| compound | system | theory | remark | result |
|---|---|---|---|---|
| a parallel bilayer of CdI2-type PbCl2 in AbC AbC stacking | sites lettered from the bottom, anions in capitals | HSE06 on r2SCAN+rVV10 geometries | not checked against measurements | computed band gap 3.87 eV |
| wz-ZnO with a cation-site Cd concentration of 8.33% | (0001) thin film, 0% epitaxial strain, one Zn44Cd4O48 SQS supercell, lowest unconstrained path found for ferroelectric switching of 48 f.u. | HSE06 on r2SCAN+rVV10 geometries | - | computed band gap (at the transition state) 2.37 eV |
| antiparallel-stacked AlS bilayer (GaSe structure) in AbbA/CbbC stacking | bottom-up stacking notation, uppercase anions | rev-vdW-DF2 with spin-orbit coupling | not checked against measurements | computed band gap 1.87 eV |
| wurtzite-phase Al0.67Sc0.33N in which phosphorus occupies 4.17% of the anion positions | stress-free, single Al32Sc16P2N46 special quasirandom structure, collective polarization reversal through the hexagonal-BN-like intermediate | HSE06 on r2SCAN+rVV10 geometries | - | computed band gap (at the transition state) 2.66 eV |
| monoclinic (P21/c) Hf0.25Zr0.75O2 with Si on 3.12% of the cation sites | stress-free, one quasi-random Zr24Hf7SiO64 cell | GGA-PBEsol | not checked against measurements | computed band gap (counting any defect levels) 3.63 eV |
| Pca2₁ ZrO2 with 3.12% Zn on cation sites, compensated by vacancies on 1.56% of O sites | ε = -2% (biaxial), (111) film, Zr31ZnO63 SQS supercell, uniform P reversal, oxygen moving across the cation planes via a Pbcm structure | HSE06 on r2SCAN+rVV10 geometries | - | computed band gap (at the transition state) 4.85 eV |
| P21/c monoclinic phase of ZrO2 with Zn dopants on 6.25% of cation sites and Mo co-dopants on 6.25% | stress-free, Zr28Zn2Mo2O64 SQS supercell, one configuration | r2SCAN+rVV10 | not checked against measurements | computed band gap (counting any defect levels) 2.16 eV |
| monoclinic (P21/c) HfO2 with Be on 3.12% of the cation sites and compensating vacancies on 1.56% of the O sites | clamped to the polar phase's (001) plane at +2% biaxial strain, in its own lowest orientation, one quasi-random Hf31BeO63 cell | HSE06 on r2SCAN+rVV10 geometries | not checked against measurements | computed band gap (counting any defect levels) 5.40 eV |
| cubic rocksalt (B1) AlN with strontium and silicon substituting 8.33% and 8.33% of the cations, respectively | stress-free, Al40Sr4Si4N48 SQS supercell, one configuration | HSE06 on r2SCAN+rVV10 geometries | this method missed its lab check | computed band gap (counting any defect levels) 4.44 eV |
| Hf0.5Zr0.5O2:Al,H (P21/c monoclinic) with 6.25% cation-site Al and 3.12% anion-site H | stress-free, Hf15Zr15Al2O62H2 SQS supercell, one configuration | HSE06 hybrid DFT | not checked against measurements | computed band gap (counting any defect levels) 5.15 eV |
| 6L-WS2, AbA CaC AbA CaC AbA BcB stacked | bottom-up stacking notation, uppercase anions | optB86b-vdW | not checked against measurements | computed band gap 1.08 eV |
| anion-substituted t-phase Hf0.5Zr0.5O2 (P42/nmc) with 3.12% N and 3.12% F on anion sites | stress-free, Hf16Zr16O60N2F2 SQS supercell, one configuration | HSE06 hybrid DFT | not checked against measurements; the tetragonal cell is distorted, and is tetragonal only on average | computed band gap (counting any defect levels) 5.43 eV |
| (Ca, Zr)-codoped w-GaN with Ca on 16.7% and Zr on 16.7% of cation sites | (0001) film, 0% biaxial strain, Ga32Ca8Zr8N48 SQS cell, homogeneous polarization switching via the h-BN-like structure | HSE06 on r2SCAN+rVV10 geometries | - | computed band gap (at the transition state) 2.60 eV |
| perovskite SrTiO3 with 6 Ca for Sr and 6 Zr for Ti in 8 formula units | one quasi-random cell, stress-free, space group P1 | DD-PBE0 on r2SCAN+rVV10 geometries | not checked against measurements | computed band gap 5.16 eV |
| van der Waals heterobilayer of ZnCl2 (CdI2 structure) on HfS2, antiparallel, in AbC AcB stacking | sites labeled bottom to top, uppercase for anions and lowercase for cations, strained to the same lattice parameter | r2SCAN+rVV10 | not checked against measurements | computed band gap 1.48 eV |
| tetragonal (P42/nmc) HfO2 with Mg on 6.25% of the cation sites and compensating vacancies on 3.12% of the O sites | clamped to the polar phase's (111) plane at -2% biaxial strain, in its own lowest orientation, one quasi-random Hf30Mg2O62 cell | HSE06 on r2SCAN+rVV10 geometries | not checked against measurements; the tetragonal cell is distorted, and is tetragonal only on average | computed band gap (counting any defect levels) 6.08 eV |